Computed values

When an N atom (bonded to 2 C and W, and to Al of the surface) of intact adsorbed W(NtBu)2(NMe2)2 on a-Al2O3 (7.2 OH/nm²) (adsorbate coverage of 0.45 per nm²) is calculated with PBEsol ΔSCF on r2SCAN+rVV10 geometries (remark: not checked against measurements; one small patch, and a learned potential made the glass; the surface is metastable, as it has a lower form; at best metastable, as a reacted form is lower), the core-level N 1s binding-energy shift relative to N bonded to 2 C and W in gaseous W(NtBu)2(NMe2)2 is 0.21 eV. When an N atom (bonded to 3 Si at 1.79 to 1.82 Å; 2.4 Å from the defect's centre; 5.0 Å into the amorphous Si3N4 from the interface at the Ga face (0001) of GaN) at an N vacancy (charge -1; 3.7 Å into the amorphous Si3N4 from the interface at the Ga face (0001) of GaN) in a stack of polar-oriented GaN with Si3N4 overlayers is calculated with HSE06 ΔSCF (remark: atoms' shifts narrowly missed their lab check; one small model of the interface; includes a wider rearrangement of the stack; atoms move off their sites; a lower structure may be missing; includes this model's interface dipole), the EB(N 1s) − ⟨EB⟩(N 1s inside defect-free GaN) is -0.20 eV.